Computed values

compound & space group & functional & E_f [eV per atom] & expt. \\
\hline
Pt5AuZn6 & Cmmm & DFT (r2SCAN) & -0.56 & - \\
C17H12F3NO2 & P-1 & r²SCAN+rVV10 & -0.29 & - \\
Tl2AcSbTe4 & P2/m & r²SCAN+rVV10 & -0.75 & - \\
Rb2FeF5 & P4/mmm & r²SCAN+U & -2.90 & - \\
K3SrF7 & Cm & DFT (r2SCAN) & -2.72 & - \\
KAlPo2 & I4/mcm & r²SCAN+rVV10 & -0.72 & - \\
PuHBr2 & R3m & r²SCAN+rVV10 & -1.55 & - \\
TiV6Mo5 & Cmmm & DFT (r2SCAN) & -0.10 & - \\
Fe7SnN2 & P4/mmm & DFT (r2SCAN) & 0.02 & - \\
Y4ScS4 & I4/m & DFT (r2SCAN) & -1.96 & - \\
Sc2Pt3Si2 & Pbam & DFT (r2SCAN) & -1.27 & - \\
CrSn2V3(PO4)6 & P1 & r²SCAN+U & -2.39 & - \\
Sr4GeP4 & P42/nmc & r²SCAN+rVV10 & -1.13 & - \\
K3RaI4 & P63/mmc & r²SCAN+rVV10 & -1.64 & - \\
HfTaGa & Ima2 & DFT (r2SCAN) & -0.40 & - \\
Rb2CaBe2Se4 & C2/m & r²SCAN+rVV10 & -1.39 & - \\
Rb2MnNp2Te6 & C2/m & r²SCAN+rVV10 & -1.06 & - \\
K3Ca2USe6 & C2/m & r²SCAN+rVV10 & -1.81 & - \\
ThB4 (thorium tetraboride) & P4/mbm & DFT (r2SCAN) & -0.65 & formation enthalpy -217.6 kJ/mol (tetragonal, 298 K) \\
Y3Pd2Al & P4/mmm & DFT (r2SCAN) & -0.73 & - \\
Ti11PdP8 & Pbam & DFT (r2SCAN) & -1.24 & - \\
RhV4S8 & P-1 & DFT (r2SCAN) & -1.06 & - \\
Hf2PdPt3 & Pmc21 & DFT (r2SCAN) & -1.07 & - \\
Y2Co5Ni5 & Pmmm & DFT (r2SCAN) & -0.14 & - \\
Rb2KTaSe4 & I-42m & r²SCAN+rVV10 & -1.30 & - \\
Ca2YGaO & P4/mmm & DFT (r2SCAN) & -1.56 & - \\
RbCoPuCl6 & C2 & r²SCAN+U+rVV10 & -1.89 & - \\
Y3PdCd3Ge2 & P-62m & DFT (r2SCAN) & -0.77 & - \\
SrTi(PO4)2 & C2/c & DFT (r2SCAN) & -2.95 & - \\
Hf6ZrAl & Amm2 & DFT (r2SCAN) & -0.07 & - \\
Cr2Rh3Ir3 & Pm & DFT (r2SCAN) & -0.17 & - \\
Ag3Bi3NpS8 & R-3m & DFT (r2SCAN) & -0.63 & - \\